Simulation summary

* a-In-Zn-O (cation ratio In:Zn = 1:3), O atom (bonded to 3 Zn; 3.72 Å from the defect) at interstitial H (charge -1; as a hydroxyl; nearest metals Zn at 2.4 Å, Zn at 2.4 Å, In at 2.5 Å, In at 2.6 Å and Zn at 3.4 Å): DFT (r2SCAN) (remark: not checked against measurements; a learned potential made the glass; it may ionize in a larger cell; metals trap two of the electrons, and in HSE06 such forms are almost never as stable as charge +1; without the cell's charged background, about 0.2 eV higher per unit of positive charge; with the core hole its sign may differ) initial-state O 1s binding-energy shift (relative to its element's mean in the defect-free film) -0.85 eV, initial-state O 1s binding-energy shift (relative to the same atom without the defect) -0.35 eV